Crystal, Case, Theory, "Closest O···Zr contact, O of the molecule to Zr of the surface [Å]", "Closest O···H contact, O of the molecule to H of the surface [Å]", net Bader charge of the adsorbed molecule [e]
"hydroxylated (-111) surface of monoclinic ZrO2, with 4.5 bridging OH groups per nm²", "dicarbonyl(methylcyclopentadienyl)(nitrosyl)molybdenum adsorbed, cell footprint 1.33 nm²", r²SCAN+rVV10, 2.52, 1.96, -0.01